Computed values

CoCl2(10-14) with a single CoCl2 unit added, reaction Co(TMEDA)* + 2 Cl* → CoCl2(TMEDA)(g) (TMEDA = tetramethylethylenediamine) at the added Co atom (originally bonded to 4 Cl), 1.49 nm² cell by HSE06-D3(BJ)//r2SCAN+rVV10 (remark: not checked against measurements) -> energy required for desorption of the etch product 1.71 eV
chlorinated m-HfO2(-111) with 9.2 Cl/nm², reaction Hf(OCH3)2* + 2 Cl* → Hf vacancy + HfCl2(OCH3)2(g) at a top Hf atom (originally bonded to 4 O and 3 Cl), 1.31 nm² cell by HSE06-D3(BJ)//r2SCAN+rVV10 (remark: not checked against measurements; includes the strain of a crowded layer; may include a rearrangement of the surface) -> energy required for desorption of the etch product 2.80 eV
non-crystalline HfF4, reaction HfI* + 3 F* → Hf vacancy + HfF3I(g) at a top Hf atom (originally bonded to 6 F), 1.39 nm² cell by RPBE//r2SCAN+rVV10 (remark: not checked against measurements; one site of one small amorphous model) -> energy required for desorption of the etch product 0.48 eV
bare amorphous Al2O3, reaction Al(acnac)3* + 3 H* (on O) → Al vacancy holding 3 H + Al(acnac)3(g) (acnac = 4-iminopent-2-en-2-olate) at a top Al atom (originally bonded to 3 O), 1.11 nm² cell by ωB97M-V//r2SCAN+rVV10 (remark: not checked against measurements; a state may be metastable; crowded by its periodic images; one patch of a glass that a learned potential made) -> energy required for desorption of the etch product 3.09 eV
fluorinated w-ZnO(10-10) (11.9 F/nm²), reaction Zn(PMe3)* + 2 F* → Zn vacancy + ZnF2(PMe3)(g) at a top Zn atom (originally bonded to 4 F and 1 O), 1.34 nm² cell by rev-vdW-DF2//r2SCAN+rVV10 (remark: not checked against measurements; a state may be metastable; the surface is metastable, as it has a lower form) -> energy required for desorption of the etch product 2.38 eV
fluorinated β-phase Ga2O3(010) with 11.6 F per square nanometre, reaction Ga(CH3COO)2* + F* → Ga vacancy + GaF(CH3COO)2(g) at a top Ga atom (originally bonded to 3 F and 2 O), 1.37 nm² cell by RPBE//r2SCAN+rVV10 (remark: not checked against measurements; a state may be metastable; the surface is metastable, as it has a lower form) -> energy required for desorption of the etch product 2.36 eV
F-terminated m-HfO2(-111) (18.3 F nm⁻²), reaction Hf(acac)2* + 2 F* → Hf vacancy + HfF2(acac)2(g) at a top Hf atom (originally bonded to already come out onto the surface, 6.3 Å from its site, and has 6 F), in a rebuilt form of the surface, 1.31 nm² cell by ωB97M-V//r2SCAN+rVV10 (remark: not checked against measurements; the surface has many rebuilt forms, and lower ones may exist; the surface is metastable, as it has a lower form) -> energy required for desorption of the etch product 4.16 eV
NiCl2(10-14) slab, reaction Ni(py)* + 2 Cl* → Ni vacancy + NiCl2(py)(g) (py = pyridine) at a top Ni atom (originally bonded to 5 Cl), 1.44 nm² cell by HSE06-D3(BJ)//r2SCAN+rVV10 (remark: not checked against measurements) -> energy required for desorption of the etch product 3.21 eV